Computed values

Within r2SCAN meta-GGA, triclinic STe5Zn6 (P1, No. 1) is found to have a unit-cell edge length a of 5.981 Å, a b-axis lattice constant of 7.333 Å, a c of 8.483 Å, a mass per unit volume of 5.473 g/cc, an average nearest-neighbor distance of 2.519 Å and a mean nearest-neighbour (NN) distance of sulfur for a coordination number of 4 of 2.384 Å.
body-centered tetragonal OZn was studied in DFT (PBEsol), where its computed direct band gap equals 0.703 eV. Measurements on OZn (adamantine, P63mc) find a band gap of 3.3 eV (300 K).